amorphous SiO2 containing 1.4 free OH per nm², ligand transfer O* + SOBr2 → O-SOBr* + Br*, which hands Br to a top Si atom (originally bonded to 4 O), A = 1.45 nm² per surface cell by transition-state theory on RPBE//r2SCAN+rVV10 (remark: not checked against measurements; a lower path may exist; one patch of a glass that a learned potential made; the barrier may be largely the molecule's release from another site; the site is in a strained three-membered ring; the surface is metastable, as it has a lower form) -> log10 of the pseudo-first-order rate constant in s⁻¹ per free site, from the gas at 1 Torr and 150 °C -25.6, log10 of the pseudo-first-order rate constant in s⁻¹ per free site, from the gas at 1 Torr and 250 °C -20.7, log10 of the pseudo-first-order rate constant in s⁻¹ per free site, from the gas at 1 Torr and 350 °C -17.4
Ge-Si bond breaking by H2O, with assistance from NH3, in the water-solvated Ge(SiH3)2(OH)-SiH3 cluster model of SiGe, extra explicit waters: 3, etchant: 1 M, mechanism: associative by r2SCAN-D4/SMD//B3LYP-D4 (remark: this method missed its lab check; in ωB97M-V/SMD it lies below a neighboring minimum, so is no barrier from that side) -> ΔG at 25 °C from the separated reactants to the first transition state (Ge–O bond formation with hydrogen transfer) 36.1 kJ mol⁻¹
indium gallium oxide (amorphous, 2 In per 1 Ga), Ga atom (bonded to 5 O at 1.88 to 2.15 Å), pristine structure from quench run 7 by LAK on r2SCAN geometries (remark: such values missed their lab check; a learned potential made the glass) -> C_Q (e²qQ/h) of ⁷¹Ga 22.7 MHz
single-layer CuBiP2S6 with the CuInP2S6 structure, antipolar stripe order, every second row of cells reversed, lattice of the polar phase by r2SCAN+rVV10 (remark: not checked against measurements) -> relative energy with respect to the polar structure 3.2 meV per 10-atom cell
GaN (10-10) bearing one F on every topmost Ga atom and one H on every topmost N atom, recoil ejection of F from the surface, outward normal impulse on an outermost fluorine atom bound to 1 surface gallium atom, 0.99 nm² simulation cell at 0 K by HSE06 on r2SCAN geometries (remark: not checked against measurements) -> unrelaxed binding energy of F (cost of removal as a neutral atom, all atoms fixed) 5.62 eV
the reaction AlH3(N(CH3)3)* → AlH3* + N(CH3)3* on Rh(111) precovered with 1.9 acac per nm², 1.57 nm² cell, acac: acetylacetonate by r2SCAN+rVV10//rev-vdW-DF2 (remark: the same calculation in rev-vdW-DF2 missed its lab check on clean surfaces' barriers; it may split as it lands; the barrier may be too high, as the path starts above the reactants' lowest state; only an estimate, as no saddle converged; the slab's lower magnetic state isn't used) -> intrinsic activation energy of the surface step, from the adsorbed reactant 2.35 eV
gaseous IrO2Br, name: bromodioxoiridium by G0W0@ωB97X-D3(BJ)//ωB97X-D3(BJ) (remark: not checked against measurements) -> EB of occupied level 13 (numbered from the HOMO, degenerate levels grouped) 29.7 eV, EB of occupied level 14 (numbered from the HOMO, degenerate levels grouped) 31.2 eV
gaseous Zr(OMe)4(NCMe)⁻, doublet, rearranged, anion of: (acetonitrile)tetramethoxozirconium by ωB97X-D3(BJ) -> charge on the Zr atom from Hirshfeld population analysis (HPA) 0.72 e, unpaired spin population on zirconium from Hirshfeld analysis 0.13
tmm adsorbed on Al/Cu-terminated η2-CuAl(001) (axes b < c < a), tmm: trimethylenemethane by rev-vdW-DF2 -> q_ads (Bader) -1.45 e, ΔWF on adsorption, 1.23 nm² per adsorbate -0.16 eV, highest adsorbate normal-mode frequency (harmonic approximation) 3054 cm-1
HZO (HfZrO4) (No. 7), O interstitial, total magnetic moment 0 μB for q = +2 and 1 μB for q = +1, metastable configuration at q = +2 by HSE06 hybrid DFT (remark: one charge is never the lowest (negative U); one vibration describes it poorly; from an extrapolated curve; such values missed their lab check) -> Huang–Rhys factor in charge state +2, starting from the geometry of charge state +1 25
amorphous In-Ga-Zn oxide (In:Ga:Zn = 3:2:1), In atom (bonded to 6 O at 2.04 to 2.31 Å), defect-free, quenched sample 4 by r2SCAN with semicore states (remark: such values missed their lab check, which had only other elements; a learned potential made the glass) -> ¹¹⁵In quadrupolar coupling constant C_Q 103 MHz
gallium zinc oxide (amorphous, 5 Ga per 1 Zn), Ga atom (bonded to 4 O; 3.16 Å from the defect) at interstitial H (charge -1; as a hydroxyl; nearest metals Ga at 2.4 Å, Ga at 2.5 Å, Ga at 2.9 Å, Ga at 3.0 Å and Ga at 3.2 Å) by LAK on r2SCAN geometries (remark: such values missed their lab check; a learned potential made the glass; metals trap two of the electrons; includes a lasting rearrangement of the glass) -> C_Q (e²qQ/h) of ⁷¹Ga 8.9 MHz
a 3-atom Co cluster on bare monoclinic ZrO2(-111), unreacted with the surface by r2SCAN+rVV10 (remark: this method missed its lab check) -> energy of the non-flat (heaped or upright) geometry referenced to the flat-lying geometry 0.55 eV
nickel disilicide (NiSi2) (No. 225), vacancy-mediated migration of Sb, replacing silicon, with a silicon-site vacancy as its partner by r2SCAN meta-GGA (remark: this method missed its lab check; an upper bound) -> diffusion activation energy at constant vacancy concentration 0.82 eV
bare GaAs (110) substrate, N atom (bonded to H and 2 Si, and to Ga of the surface) of intact adsorbed SiMe3(NHSiMe3), adsorbed at a surface density of 0.74 × 10¹⁴ per cm² by r2SCAN ΔSCF on r2SCAN+rVV10 geometries (remark: not checked against measurements) -> N 1s core-level binding energy shift relative to N bonded to H and 2 Si in SiMe3(NHSiMe3) vapor 0.58 eV, initial-state part of the N 1s shift (relative to N bonded to H and 2 Si in gaseous SiMe3(NHSiMe3)) 2.66 eV, final-state (screening) part of the N 1s shift (relative to N bonded to H and 2 Si in gaseous SiMe3(NHSiMe3)) -2.08 eV
gallium zinc oxide (amorphous, 1 Ga per 2 Zn), O atom (bonded to 4 Zn; 3.32 Å from the defect) at an O vacancy with one H 2.8 Å away (charge -1; as H on metal; the missing O was bonded to 3 Ga; the metals nearest to the vacant site are Ga at 1.5 Å, Ga at 1.6 Å, Ga at 2.5 Å, Zn at 3.3 Å and Zn at 3.7 Å) by r2SCAN meta-GGA (remark: not checked against measurements; a learned potential made the glass; metals trap two of the electrons, and in HSE06 such forms are almost never as stable as charge +1; without the cell's charged background, about 0.2 eV higher per unit of positive charge; with the core hole its sign may differ) -> O 1s binding energy shift without final-state effects, relative to the O average in the defect-free film -0.18 eV, O 1s binding energy shift without final-state effects, relative to the same atom in the absence of the defect -0.23 eV
Si(SiH3)(SnH3)(OH)-H + HF2⁻ (aqueous Si-H cleavage, SiGeSn cluster model), extra explicit waters: 3, etchant: 1 M, mechanism: associative by ωB97M-V/C-PCM//B3LYP-D4 (remark: this method missed its lab check) -> largest free energy barrier at 25 °C measured from the reactants or any preceding minimum 58.7 kJ mol⁻¹, log10 of the Eyring rate constant per bond (s⁻¹) at 25 °C and 1 M etchant 2.5
copper substituted on an Si site at the coincidence interface of Pnma NiSi(010) with Ta-terminated TaN(0001) in the WC structure, area per solute 1.42 nm², supercell with 5:19 surface cells, rotation angle 7.4°, in-plane strains in TaN of 3.5% and -3% by RPBE (remark: the same calculation in r2SCAN missed its lab check; an idealized interface, with no sites tried inside the TaN; the conductor would break within itself first) -> Rice-Wang change in work of separation per solute atom, solute on the NiSi fracture surface (negative if embrittling) -0.41 eV
the aqueous equilibrium [Cu(NH2OH)2(H2O)4]²⁺ + NH2OH ⇌ [Cu(NH2OH)3(H2O)3]²⁺ + H2O, ligand, in any protonation state: hydroxylamine by PBE0-D3(BJ)/SMD//B3LYP-D4 with no outer waters (remark: the same calculation in ωB97M-V/SMD missed its lab check; the method's mean absolute error on like measurements is 10.0 log units) -> log stability constant (log₁₀ K) at 25 °C 3.7
initially bare amorphous HfO2, then with 10.0 HBr per nm² added, recoil ejection of H3O from the surface, E_recoil = 6.074 eV applied to H3O as a whole along the outward surface normal, no covalent bond to the surface, O 1.36 Å below the topmost atom, 1.19 nm² surface cell, 0 K, one trajectory by r2SCAN molecular dynamics (remark: a learned potential made the glass) -> Δz of H3O at 49.96 fs 3.54 Å, Δz of H3O at 58.13 fs 4.02 Å, Δz of H3O at 67.2 fs 4.53 Å, Δz of H3O at 76.55 fs 5.02 Å
amorphous In-Ga oxide (In:Ga = 1:1), O atom (bonded to 4 In; to 5 In without the defect; 3.66 Å from the defect) at an O vacancy holding one H (charge +1; as H on metal; the missing O was bonded to 3 In and 1 Ga; nearest metals In at 2.5 Å, In at 2.5 Å, In at 2.7 Å, Ga at 2.7 Å and In at 3.0 Å) by HSE06 on r2SCAN geometries (remark: such values missed their lab check; a learned potential made the glass; includes a lasting rearrangement of the glass) -> electric quadrupole coupling constant C_Q of the O-17 nucleus -1.78 MHz
amorphous In-Ga-Zn-O (In:Ga:Zn = 1:4:1), Ga atom (bonded to 4 O; 3.75 Å from the defect) at an O vacancy holding one H (charge +1; as H on metal; the missing O was bonded to 1 In, 2 Ga and 1 Zn; nearest metals Ga at 1.8 Å, In at 2.3 Å, Ga at 2.8 Å, Zn at 2.9 Å and Zn at 3.2 Å) by HSE06 on r2SCAN geometries (remark: such values missed their lab check; a learned potential made the glass) -> C_Q (e²qQ/h) of ⁷¹Ga -5.6 MHz
near-interface carbon interstitial in SiO2/4H-SiC(11-20), 1.3 Å into the amorphous SiO2 from interface 2, bonded to 1 C + 1 H + 1 O + 1 Si at charge +2, bonded to 1 O + 2 Si at charge -2 by TASK (remark: one site in one model; includes a wider rearrangement of the stack; the defect moves or rebonds away from this site; the same calculation in HSE06 missed its lab check) -> Hubbard U of the defect level, U_eff, with q = 0 as the middle charge state 4.19 eV, Hubbard U of the defect level, U_eff, with q = -1 as the middle charge state -0.54 eV
bare Cu(111) surface, adsorbed product of the step AlMe2(OiPr) → AlMe(OiPr)* + Me*, adsorbed at a surface density of 1.14 × 10¹⁴ per cm² by r2SCAN on r2SCAN+rVV10 geometries (remark: the product may have lower forms) -> work function (WF) of the surface with the adsorbed species 3.91 eV